According to r2SCAN+rVV10, thallium iodide (Fd-3m) has a formation enthalpy of -0.4 eV per atom. Experimentally, TlI (II, Cmcm) has a formation enthalpy of -124 kJ/mol (298 K).
According to r2SCANh, Ba2HgWO6 (Fm-3m) has a formation enthalpy of -2.4 eV per atom.